According to rev-vdW-DF2, O$_3$ adsorbed on the Ru(10$\bar{1}$5) surface with 1.8 preadsorbed acetylacetonate ligands per nm² (1.69 nm² cell, acac: acetylacetonate) (remark: the program warned about an electronic state; includes a transfer of charge that depends on the cell, and is probably overstated; an adsorbed state may be short-lived; only a state on top of the layer, and a chemisorbed one may have been missed; it may split as it lands) has an internal O-O bond length of the adsorbate of 1.31 Å.